When CsCl-type CuBe (r2SCAN-optimized geometry) is calculated with DFT-PBEsol, the product of bulk resistivity and electron mean free path, ρ₀λ, for constant mean free path is 6.36 ×10⁻¹⁶ Ω m². When Y₂Ir₃Ge₅ [#72] (r²SCAN geometry, c < a < b setting) is calculated with DFT-HSE06, the product of bulk resistivity and electron mean free path for current along a, with constant mean free path is 33.5 ×10⁻¹⁶ Ω m², the product of bulk resistivity and electron mean free path for current along b, with constant mean free path is 26.7 ×10⁻¹⁶ Ω m², the ρ₀λ product along c (constant mean free path approximation) is 30.4 ×10⁻¹⁶ Ω m² and the ρλ (constant λ, from direction-averaged σ) is 29.9 ×10⁻¹⁶ Ω m². When pyrite-type PdSb₂ (r2SCAN-optimized geometry) is calculated with DFT-r2SCAN, the product of bulk resistivity and electron mean free path, ρ₀λ, for constant mean free path is 30.6 ×10⁻¹⁶ Ω m². When ScPd [#221] is calculated with DFT-r2SCAN (remark: not checked against measurements), the product of bulk resistivity and electron mean free path, ρ₀λ, for constant mean free path is 7.85 ×10⁻¹⁶ Ω m².